Q: What does DFT-r2SCAN give for V_S[0] (site 3 of 5) in orthorhombic Pb7S5SeTe (Imm2, #44) (pure-element reservoirs, 28-atom supercell)?
A: The ΔEf is 2.25 eV.

Q: What does DFT-r2SCAN give for V_O[0] (site 3 of 3) in monoclinic BaCoS2O8 (C2/m, #12) (pure-element reservoirs, 36-atom supercell)?
A: The ΔEf is 3.19 eV.